First-principles data

Crystal & Symmetry & Case & Theory & Remark & Result \\
\hline
orthorhombic Bi2Se2ICl & Pmn2_1 & - & PBEsol & - & volume 31 Å^3/atom \\
Sr5Se4Te & I4/m & - & LDA & - & hole effective mass (harmonic mean over directions) 0.387 m₀ \\
monoclinic iron cobalt silicide Fe8Co2Si & C2/m & - & r2SCAN & - & formation energy from the elements -0.1 eV atom⁻¹ \\
CsUCuSe3 & Cmcm & - & optPBE-vdW & - & density of states within about 0.4 eV of the Fermi energy 0.756 states/eV per atom; spin polarization around the Fermi energy 98.53 %; maximum spin magnetic moment on a single atom 2.066 Bohr magnetons \\
orthorhombic ordered Mg0.5Zn0.5S(0 0 1) surface & Pnma & 6.9 Å film & HISS & - & electron affinity 2.9 eV \\
trigonal niobium molybdenum nitride NbMo3N4 & P3m1 & tungsten-for-niobium substitution (site 1 of 2), 25% W & r2SCAN & - & density of states within about 0.4 eV of the Fermi energy 0.353 states/eV per atom \\
o-MAX TiMo2AlC2 & - & vanadium-for-molybdenum substitution, 6.25% V & HSE06 & doubtful: the average over energy may be far from the value at the Fermi level itself, and can even change the other way & density of states within about 0.4 eV of the Fermi energy 0.352 states/eV per atom \\
tetragonal Ti3MoRuCo intermetallic & P4mm & iron-for-molybdenum substitution, 1 in 4 & r2SCAN & - & cell parameter a 3.050 Å; lattice parameter c 9.101 Å; ⟨d_NN⟩ (dopant site, 8-fold coordination) 2.620 Å; volumetric strain based on volume per atom -1.750 % \\
Mg3RuO6 & R-3 & - & HISS & - & maximum spin magnetic moment on a single atom 1.899 Bohr magnetons \\
monoclinic manganese zinc fluoride MnZnF4 & P2_1/c & - & SOGGA & not the ground state & maximum spin magnetic moment on a single atom 4.571 Bohr magnetons \\
Sc3Ir2Ni & P4/mmm & (101) surface, 9.0 Å film & PBEsol & - & work function φ 3.4 eV \\
monoclinic Au4Ag2Cd2Sn intermetallic & C2/m & - & r2SCAN & - & volume 19 Å^3/atom \\
monoclinic barium palladium sulfide BaPd2S4 & P2_1/m & antimony-for-sulfur substitution (next to 1 S), 1 in 16 & PBEsol & - & calculated E_gap (HOMO-LUMO) 0.000 eV \\
tetragonal strontium platinum arsenide SrPtAs & I4_1md & - & PBEsol & - & density of states within about 0.2 eV of the Fermi energy 0.382 states/eV per atom \\
Rb2CdF2Cl2 & I4/mmm & (100) surface, 9.1 Å film & HSE06 & - & E_surf 0.2 J/m^2 \\
triclinic MgMn2P2O8F2 & P1 & neutral magnesium-on-manganese antisite defect (site 1 of 2), 30-atom cell, from the pure elements & LDA & doubtful: it includes the strain energy of another functional's geometry & formation energy E_f -3.1 eV \\
rhombohedral Mg4Pt3 intermetallic & R-3m & - & GAM & - & formation energy from the elements -0.4 eV atom⁻¹ \\
monoclinic Ga6AlBAs8 & Pm & neutral arsenic-on-aluminum antisite defect, 64-atom cell, from the pure elements & PET-OMat-S (machine-learned potential) & - & formation energy E_f 2.2 eV \\
orthorhombic Au3Ag2In intermetallic & Pmmn & - & PBEsol & without LO-TO splitting & highest optical phonon frequency at Γ 162 1/cm \\
TiSbSe4 & C2/m & - & rVV10 & - & volume 25 Å^3/atom \\
rhombohedral LiF2H & R-3m & oxygen-for-fluorine substitution, 1 in 16 & PBEsol & - & net spin magnetization integrated over the cell 1 Bohr magnetons \\
orthorhombic Ti2MoGe2Si4(0 0 1) surface & C222 & 13.1 Å film & PBEsol & - & E_surf 2.2 J/m^2 \\
Ti3NbSi2 & Fmm2 & - & PET-OMat-S (machine-learned potential) & - & formation energy from the elements -0.7 eV atom⁻¹ \\
tetragonal PbClI(1 0 0) surface & P4/nmm & 7.1 Å film & PBEsol & - & E_surf 0.2 J/m^2 \\
Tl2ZnSnSe4 & I-42m & - & HSE06 & - & calculated band gap 1.1 eV \\
1T-vanadium diselenide & - & phosphorus-for-selenium substitution, 1 in 18 & r2SCAN+D3(BJ) & - & density of states within about 0.4 eV of the Fermi energy 0.509 states/eV per atom; spin polarization around the Fermi energy 67.56 %; net spin magnetization integrated over the cell 8.918 Bohr magnetons; maximum spin magnetic moment on a single atom 1.285 Bohr magnetons \\
monoclinic Sc6PAs5(0 1 0) surface & C2/m & 17.1 Å film & r2SCAN+D3(BJ) & - & work function φ 4.3 eV \\
tetragonal titanium telluride Ti5Te4 & I4/m & neutral titanium monovacancy (12-fold site), 27-atom cell & revTPSS & - & density of states within about 0.4 eV of the Fermi energy 0.883 states/eV per atom \\
Rh4InSe8 & I-4m2 & Te substituting for Se (4-fold site), 1 in 16 & HSE06 & doubtful: it includes the strain energy of another functional's geometry & ΔE_sub 0.2 eV \\
rhombohedral Rh3Ga2Al2 intermetallic & R-3m & - & PET-OMat-S (machine-learned potential) & without LO-TO splitting & highest optical phonon frequency at Γ 321 1/cm \\
trigonal hafnium cobalt nickel silicide Hf2CoNi2Si4 & P3m1 & neutral hafnium monovacancy (next to 3 Co), 36-atom cell & r2SCAN & - & avg. 1NN radial relaxation around the defect (+ outward, − inward) -0.118 Å; max. displacement of host atoms 0.146 Å \\
trigonal YScPt intermetallic & P31m & hafnium-for-yttrium substitution, 1 in 9 & optB88-vdW & doubtful: it includes the strain energy of another functional's geometry & ΔE_sub 0.6 eV \\